Simulation summary

When Sn2AlPt9 (P4/mmm) is calculated with N12, the volume is 15.7 Å³ per atom. When gamma AlTi (uniaxial [110] strain of +1.5%) is calculated with LDA, the volume is 15.4 Å³ per atom. We ran PET-OMat-S (machine-learned potential) on AlMgAg2Sc4 (R-3m) and found that its volume is 20.9 Å³ per atom. When Cu2Ag3Co (C2/m) (parallel spin configuration) is calculated with GGA-PBEsol, the volume is 13.9 Å³ per atom. We ran PBE+U on In3Co3V2O14 (Cm) and found that its volume is 14.3 Å³ per atom. When Ni2Sr2As2N (C2/m) is calculated with GGA-PBEsol, the volume is 18.2 Å³ per atom. When Zn4SeTe3 (Cmmm) is calculated with SCAN+rVV10, the volume is 21.7 Å³ per atom. We ran EAM (force field) on Pd6AuPt (P4/mmm) and found that its volume is 14.9 Å³ per atom.